First-principles data

We ran PBEsol on cubic In₂Si (Fm3̄m) and found that its min. optical phonon freq. at Γ (imag. as negative) is 106.5 cm-1.
When monoclinic Ni₆PtPd (Cm) is calculated with EAM (force field), the min. optical phonon freq. at Γ (imag. as negative) is 68.65 cm-1.
We ran LDA on tetragonal Sr₅Ag (P4/mmm) and found that its min. optical phonon freq. at Γ (imag. as negative) is 41.08 cm-1.
We ran PET-OMat-S (machine-learned potential) on trigonal ZnPbTeO₆ (P312) and found that its min. optical phonon freq. at Γ (imag. as negative) is 105.1 cm-1.
We ran PET-OMat-S (machine-learned potential) on cubic MgCo₃V₄O₁₂ (Im3̄) and found that its min. optical phonon freq. at Γ (imag. as negative) is -206.7 cm-1.
When cubic Pb₃P₄ (P4̄3m) is calculated with PBEsol, the min. optical phonon freq. at Γ (imag. as negative) is 50.03 cm-1.
We ran MACE-MPA-0 (machine-learned potential) on tetragonal TiCo₃Al₂ (P4/mmm) and found that its min. optical phonon freq. at Γ (imag. as negative) is 140.2 cm-1.
We ran PET-OMat-S (machine-learned potential) on trigonal CoNiCuAl₂ (P3m1) and found that its min. optical phonon freq. at Γ (imag. as negative) is 135.9 cm-1.
When tetragonal K₂GaH₅ (P4/mmm) is calculated with PET-OMat-S (machine-learned potential), the min. optical phonon freq. at Γ (imag. as negative) is -184.1 cm-1.
When tetragonal CrPt₅As (P4/mmm) is calculated with PET-OMat-S (machine-learned potential), the min. optical phonon freq. at Γ (imag. as negative) is 64.29 cm-1.
When Mn2N (P-31m) is calculated with MACE-MPA-0 (machine-learned potential), the min. optical phonon freq. at Γ (imag. as negative) is 100.5 cm-1.
We ran PET-OMat-S+D3(BJ) (machine-learned potential) on tetragonal MgLi₂SiTe₄ (I4̄2m) and found that its min. optical phonon freq. at Γ (imag. as negative) is 43.96 cm-1.